Calculated properties

Compound  Method  Breaking C–C bond length in the transition state [angstrom]  ν<sub>imag</sub> of the transition state (magnitude, slab frozen) [cm-1]  net Bader charge of the adsorbate at the transition state [e]  Zero-point energy contribution to the forward activation barrier [eV]
CHCHCHCHC_ad → CHCHC_ad + C<sub>2</sub>H<sub>2</sub>_ad on ZrSi<sub>2</sub>(021) (Si-term., c < a < b)  rev-vdW-DF2  1.97  343  -3.23  -0.08
the reaction CHCHCHCHCH* → CHCHCH* + C2H2* on Co/Si-terminated CoSi2(110)  rev-vdW-DF2  1.91  289  -2.54  -0.09
CH<sub>3</sub>C(C)CH(a) → CH<sub>3</sub>CC(a) + CH(a), RuAl(110), Al/Ru termination  rev-vdW-DF2  1.96  348  -1.48  -0.08